First-principles data

We ran GFN1-xTB (tight binding) on ordered Ge$_{0.25}$Si$_{0.75}$ (P3m1, trigonal) (-2.4% biaxial strain in the (0001) plane) and found that its calculated VBM–CBM gap is 0.3 eV.
When CsKRbBiF6 (R3) is calculated with HSE06, the calculated VBM–CBM gap is 6.3 eV.
When L12 Pt3Sn (Pm-3m) (+1% biaxial strain in the (111) plane) is calculated with HSE06, the calculated VBM–CBM gap is 0.0 eV.
When ordered Sc$_{0.25}$Ga$_{0.25}$Al$_{0.5}$N (P3m1, trigonal) (-0.5% uniaxial strain along [0001]) is calculated with r2SCAN0, the calculated VBM–CBM gap is 5.1 eV.